With DFT (LDA), we obtain for FeNi3B2 (Fmm2, no. 42) an electronic density of states near the Fermi level (within about 0.4 eV) of 0.774 states/eV per atom, a spin polarization near the Fermi level of -28.67 % and a largest local magnetic moment (spin contribution) of 1.905 Bohr magnetons.
Calculations on Ga on the Ge site in Zr3CuAl3Ge2 (P-62m, no. 189) (substituted fraction x = 1/6) with DFT-PBEsol yield an electronic density of states near the Fermi level (within about 0.4 eV) of 0.391 states/eV per atom.
With DFT-PBEsol, we obtain for HfIrCoAl (I-4m2, no. 119) a single-crystal elastic constant C44 of 105.1 GPa, a largest local magnetic moment (spin contribution) of 0.932 Bohr magnetons, a Poisson's ratio from the Hill-averaged bulk and shear moduli of 0.325, a longitudinal wave velocity of the polycrystalline aggregate of 4.915 km/s, an aggregate shear-wave velocity VS of 2.505 km/s and a Debye temperature derived from elastic moduli of 342.5 K.
Calculations on a Ti2Ta2NbRu5(1 0 1) slab (P4/mmm, no. 123) (12.0 Å thick film) with MGGAC yield an electronic density of states near the Fermi level (within about 0.2 eV) of 0.656 states/eV per atom.
Calculations on La4RuCu3 (Pmm2, no. 25) with DFT-r2SCAN yield a calculated VBM–CBM gap of 0.00 eV.
With HSEsol, we obtain for a KCrO2(11-20) slab (P6_3/mmc, no. 194) (6.1 Å thick film) (remark: not the ground state) an ionization potential of 2.87 eV.
With DFT-r2SCAN, we obtain for ordered Ta0.125Nb0.875N (P-6m2, no. 187) an enthalpy of formation of -1.31 eV/atom.
Calculations on a VZrCN(11-20) slab (R-3m, no. 166) (6.2 Å thick film) with DFT-PBEsol yield an E_surf of 2.64 J m⁻².
Calculations on AgSbSe (Pnma, no. 62) with MN15-L yield a strong-absorption onset (α = 10 μm⁻¹) of 1.272 eV, a spectral reflectance at 589 nm of 34.90 %, a RI at 589 nm of 3.565, an optical constant k at λ = 589 nm of 1.032, a RI at 193 nm of 1.794 and an optical constant k at λ = 193 nm of 1.940.
With PET-MAD-S 1.6 (machine-learned potential), we obtain for Nb2MoSi2 (P4/mbm, no. 127) an enthalpy of formation of -0.61 eV/atom.
With DFT-r2SCAN, we obtain for MoWRu4Ni4 (Amm2, no. 38) a density of 11.94 g/cc, a mean nearest-neighbor separation of 2.580 Å, a length of lattice vector a of 3.731 Å, a lattice constant b of 3.732 Å, a c lattice constant of 18.36 Å and an average distance between Mo and its 12 nearest neighbours of 2.670 Å.
Calculations on a (10-10) thin film of AuGa (thickness ≈ 10 Å, Si substituted for the outermost Ga) with HSEsol+SOC yield an electron work function of 4.82 eV.
With PBEsol+DMFT, we obtain for Si substituting for Ga (6-fold site) in SrNiGa3 (I4mm) (16.7% Si) a maximum dynamically screened moment of a d shell in the paramagnetic state of 0.046 Bohr magnetons and a highest instantaneous on-site magnetic moment of the d electrons of 0.959 Bohr magnetons.
Calculations on HoAu2Si2 (I4/mmm, no. 139) with DFT-HSE06 yield a magnetic moment of 0.80 μ_B/atom.
Calculations on Mo5WGe6Si6 (Amm2, no. 38) with PET-OMAD-S (machine-learned potential) yield an enthalpy of formation of -0.37 eV/atom.
Calculations on a SiS2(1 0 0) slab (Pna2_1, no. 33) (11.7 Å thick film) with DFT-PBEsol yield an E_surf of 0.66 J m⁻².